First-principles data

| Formula | Case | Method | Remark | Bond length O-H [Å] | Bond length O-C [Å] | Bond length O-Ga (to the surface) [Å] | Hydrogen-bond length from H to its acceptor (donated to O) [Å] | Height above the adsorbate-free surface's top heavy atom [Å] |
|---|---|---|---|---|---|---|---|---|
| pristine (010) facet of β-phase Ga2O3 | O atom (bonded to H and C, and to Ga of the surface; donating an H bond to O) of intact adsorbed MeOH, surface coverage 0.73 nm⁻² | r2SCAN+rVV10 | the surface is metastable, as it has a lower form | 1.05 | 1.44 | 1.95 | 1.49 | 1.3 |